compound, symmetry, system, theory, quadrupolar coupling constant CQ of ¹¹⁵In [MHz], Voronoi atomic spin population ρ [electrons]
bixbyite In2O3, Ia-3, "Mo on In's site next to Si on In's site, charge +2, spin 1, on the In site with 6 O at a mean 2.19 Å and the In site with 6 O at a mean 2.19 Å, about C1 symmetry, nucleus: In with 6 O at 2.13 to 2.29 Å, 3.34 Å from the atom with the most spin", DD-PBE0 on HSE06 geometries, 114, 0.010